| Compound | Space group | Case | Method | Remark | Result | expt. |
|---|---|---|---|---|---|---|
| Ir2Pt7 | P-31m | - | r²SCAN | - | elastic constant C33 434.3 GPa; elastic constant C44 90.38 GPa; Poisson's ratio (Hill average) 0.364; longitudinal speed of sound in a polycrystal 4.377 km/s; transverse speed of sound in a polycrystal 2.023 km/s; elastic Debye temperature 274.8 K | - |
| Ru2NiPdSi2 | P4/mmm | - | HSE06 | - | elastic constant C33 329.3 GPa; elastic constant C44 85.03 GPa; Poisson's ratio (Hill average) 0.325; longitudinal speed of sound in a polycrystal 5.902 km/s; transverse speed of sound in a polycrystal 3.008 km/s; elastic Debye temperature 430.6 K | - |
| Sc$_{2}$NbMo$_{3}$ | R$\bar{3}$m, rhombohedral | - | HSE06 | - | elastic constant C33 235.3 GPa; elastic constant C44 32.11 GPa; Poisson's ratio (Hill average) 0.384; longitudinal speed of sound in a polycrystal 5.500 km/s; transverse speed of sound in a polycrystal 2.390 km/s; elastic Debye temperature 304.1 K | - |
| Mg$_{2}$CoAl | P6$_{3}$/mmc, hexagonal | - | r²SCAN | - | elastic constant C33 87.08 GPa; elastic constant C44 51.57 GPa; Poisson's ratio (Hill average) 0.288; longitudinal speed of sound in a polycrystal 6.159 km/s; transverse speed of sound in a polycrystal 3.361 km/s; elastic Debye temperature 438.2 K | - |
| Cs3NbO8 | I-42m | on the lattice of Rb3NbO8 | HSE06 | - | elastic constant C33 56.83 GPa; elastic constant C44 8.97 GPa; Poisson's ratio (Hill average) 0.368; longitudinal speed of sound in a polycrystal 3.792 km/s; transverse speed of sound in a polycrystal 1.734 km/s; elastic Debye temperature 225.1 K | - |
| TaCu$_{4}$Al$_{3}$ | P4/mmm, tetragonal | - | GGA-PBEsol | - | elastic constant C33 185.1 GPa; elastic constant C44 118.1 GPa; Poisson's ratio (Hill average) 0.289; longitudinal speed of sound in a polycrystal 5.554 km/s; transverse speed of sound in a polycrystal 3.024 km/s; elastic Debye temperature 424.8 K | - |
| hP12-tungsten diboride | P6$_{3}$/mmc, hexagonal | - | GGA-PBEsol | - | elastic constant C33 714.4 GPa; elastic constant C44 240.2 GPa; Poisson's ratio (Hill average) 0.221; longitudinal speed of sound in a polycrystal 7.180 km/s; transverse speed of sound in a polycrystal 4.299 km/s; elastic Debye temperature 679.4 K | - |
| SnSe$_{3}$ | P4/nmm, tetragonal | - | GGA-PBEsol | doubtful: it relaxed to a cell whose proportions differ from the given one's by over 8% | elastic constant C33 38.81 GPa; elastic constant C44 3.56 GPa; Poisson's ratio (Hill average) 0.365 | - |
| nickel dioxide | P6$_{3}$mc, hexagonal | - | rVV10 | - | elastic constant C33 52.59 GPa; elastic constant C44 10.98 GPa; Poisson's ratio (Hill average) 0.264 | - |
| Sr$_{4}$SbAsBr$_{2}$ | I$\bar{4}$m2, tetragonal | - | SOGGA | - | elastic constant C33 43.66 GPa; elastic constant C44 13.06 GPa; Poisson's ratio (Hill average) 0.238; longitudinal speed of sound in a polycrystal 3.517 km/s; transverse speed of sound in a polycrystal 2.062 km/s; elastic Debye temperature 212.3 K | - |
| LiScHf$_{2}$O$_{6}$ | R3, rhombohedral | - | GGA-PBEsol | - | elastic constant C33 231.2 GPa; elastic constant C44 88.42 GPa; Poisson's ratio (Hill average) 0.263; longitudinal speed of sound in a polycrystal 5.984 km/s; transverse speed of sound in a polycrystal 3.394 km/s; elastic Debye temperature 496.2 K | - |
| Sr$_{3}$In$_{2}$O$_{5}$Se | P4/mmm, tetragonal | - | r²SCAN | - | elastic constant C33 100.2 GPa; elastic constant C44 18.03 GPa; Poisson's ratio (Hill average) 0.345; longitudinal speed of sound in a polycrystal 4.768 km/s; transverse speed of sound in a polycrystal 2.320 km/s; elastic Debye temperature 298.8 K | - |
| CsBe$_{4}$Bi$_{3}$ | P4/mmm, tetragonal | - | GGA-PBEsol | - | elastic constant C33 45.61 GPa; elastic constant C44 14.14 GPa; Poisson's ratio (Hill average) 0.329; longitudinal speed of sound in a polycrystal 2.669 km/s; transverse speed of sound in a polycrystal 1.348 km/s; elastic Debye temperature 155.6 K | - |
| gallium(III) oxide | P6$_{3}$/mmc, hexagonal | - | LC-ωPBE | - | elastic constant C33 378.6 GPa; elastic constant C44 107.7 GPa; Poisson's ratio (Hill average) 0.332; longitudinal speed of sound in a polycrystal 7.598 km/s; transverse speed of sound in a polycrystal 3.812 km/s; elastic Debye temperature 590.4 K | Ga2O3 (C2/m): Debye temperature = 738 K; Ga2O3 (β, C2/m): Poisson's ratio = 0.295 (single crystal) |
| ScAgSe2 | P3m1 | - | HSE06 | - | elastic constant C33 102.9 GPa; elastic constant C44 11.84 GPa; Poisson's ratio (Hill average) 0.357; longitudinal speed of sound in a polycrystal 3.999 km/s; transverse speed of sound in a polycrystal 1.886 km/s; elastic Debye temperature 219.1 K | - |
| Ta2NbMo3 | R-3m | - | r²SCAN | - | elastic constant C33 337.2 GPa; elastic constant C44 66.42 GPa; Poisson's ratio (Hill average) 0.356; longitudinal speed of sound in a polycrystal 5.265 km/s; transverse speed of sound in a polycrystal 2.490 km/s; elastic Debye temperature 322.2 K | - |
| RbAlBiH | P3m1, trigonal | - | r²SCAN | - | elastic constant C33 29.18 GPa; elastic constant C44 14.62 GPa; Poisson's ratio (Hill average) 0.232; longitudinal speed of sound in a polycrystal 3.125 km/s; transverse speed of sound in a polycrystal 1.847 km/s; elastic Debye temperature 200.2 K | - |
| Rb$_{2}$SCl$_{4}$ | I4/mmm, tetragonal | - | HSE06 | - | elastic constant C33 20.79 GPa; elastic constant C44 5.79 GPa; Poisson's ratio (Hill average) 0.267; longitudinal speed of sound in a polycrystal 2.778 km/s; transverse speed of sound in a polycrystal 1.567 km/s; elastic Debye temperature 160.5 K | - |
| Ba$_{2}$PtCuSb$_{2}$ | P$\bar{6}$m2, hexagonal | - | HSE06 | - | elastic constant C33 75.91 GPa; elastic constant C44 25.79 GPa; Poisson's ratio (Hill average) 0.285; longitudinal speed of sound in a polycrystal 3.534 km/s; transverse speed of sound in a polycrystal 1.939 km/s; elastic Debye temperature 207.9 K | - |
| MgCdSe2 | R3m | - | GGA-PBEsol | - | elastic constant C33 78.51 GPa; elastic constant C44 13.31 GPa; Poisson's ratio (Hill average) 0.362; longitudinal speed of sound in a polycrystal 3.950 km/s; transverse speed of sound in a polycrystal 1.837 km/s; elastic Debye temperature 204.8 K | - |
| MgSc2HfO6 | R3 | - | r²SCAN | - | elastic constant C33 259.7 GPa; elastic constant C44 86.16 GPa; Poisson's ratio (Hill average) 0.290; longitudinal speed of sound in a polycrystal 7.230 km/s; transverse speed of sound in a polycrystal 3.929 km/s; elastic Debye temperature 577.1 K | - |
| Lu$_{2}$ScInN | P4/mmm, tetragonal | on the lattice of Y2ScInN | BEEF-vdW | - | elastic constant C33 160.6 GPa; elastic constant C44 66.63 GPa; Poisson's ratio (Hill average) 0.181; longitudinal speed of sound in a polycrystal 4.334 km/s; transverse speed of sound in a polycrystal 2.706 km/s; elastic Debye temperature 321.6 K | - |
| Na3VSSe3 | R3m | - | GGA-PBEsol | - | elastic constant C33 11.31 GPa; elastic constant C44 6.05 GPa; Poisson's ratio (Hill average) 0.339; longitudinal speed of sound in a polycrystal 2.549 km/s; transverse speed of sound in a polycrystal 1.258 km/s; elastic Debye temperature 120.6 K | - |
| Re$_{2}$SSe$_{3}$ | P3m1, trigonal | - | rev-vdW-DF2 | doubtful: it relaxed to a cell whose proportions differ from the given one's by over 8% | elastic constant C33 60.34 GPa; elastic constant C44 16.69 GPa; Poisson's ratio (Hill average) 0.264 | - |
| Sc3Au2Cu | P-3m1 | - | GGA-PBEsol | - | elastic constant C33 171.2 GPa; elastic constant C44 36.21 GPa; Poisson's ratio (Hill average) 0.341; longitudinal speed of sound in a polycrystal 4.251 km/s; transverse speed of sound in a polycrystal 2.086 km/s; elastic Debye temperature 265.1 K | - |
| MoCo$_{2}$Ni | P4/mmm, tetragonal | - | r²SCAN | - | elastic constant C33 404.2 GPa; elastic constant C44 159.4 GPa; Poisson's ratio (Hill average) 0.297; longitudinal speed of sound in a polycrystal 6.691 km/s; transverse speed of sound in a polycrystal 3.597 km/s; elastic Debye temperature 531.9 K | - |
| LaAgGe2Al | I-4m2 | - | GGA-PBEsol | - | elastic constant C33 124.9 GPa; elastic constant C44 18.40 GPa; Poisson's ratio (Hill average) 0.347; longitudinal speed of sound in a polycrystal 4.240 km/s; transverse speed of sound in a polycrystal 2.053 km/s; elastic Debye temperature 252.2 K | - |
| BaZnBiH | P3m1, trigonal | - | r²SCAN | - | elastic constant C33 56.61 GPa; elastic constant C44 30.15 GPa; Poisson's ratio (Hill average) 0.213; longitudinal speed of sound in a polycrystal 3.382 km/s; transverse speed of sound in a polycrystal 2.042 km/s; elastic Debye temperature 230.6 K | - |
| CsBiTe$_{2}$ | R3m, rhombohedral | - | LDA | - | elastic constant C33 54.57 GPa; elastic constant C44 20.08 GPa; Poisson's ratio (Hill average) 0.283; longitudinal speed of sound in a polycrystal 2.827 km/s; transverse speed of sound in a polycrystal 1.555 km/s; elastic Debye temperature 152.3 K | - |
| Cs$_{2}$ScCl$_{5}$ | P4/mmm, tetragonal | - | HSE06 | - | elastic constant C33 47.84 GPa; elastic constant C44 4.83 GPa; Poisson's ratio (Hill average) 0.260; longitudinal speed of sound in a polycrystal 2.632 km/s; transverse speed of sound in a polycrystal 1.498 km/s; elastic Debye temperature 149.2 K | - |
| Ca$_{2}$IrO$_{4}$ | I4/mmm, tetragonal | - | LDA | - | elastic constant C33 346.7 GPa; elastic constant C44 61.23 GPa; Poisson's ratio (Hill average) 0.342; longitudinal speed of sound in a polycrystal 6.420 km/s; transverse speed of sound in a polycrystal 3.148 km/s; elastic Debye temperature 456.7 K | - |
| Cu$_{2}$RhI$_{6}$ | R$\bar{3}$, rhombohedral | - | rVV10 | - | elastic constant C33 28.26 GPa; elastic constant C44 3.76 GPa; Poisson's ratio (Hill average) 0.422 | - |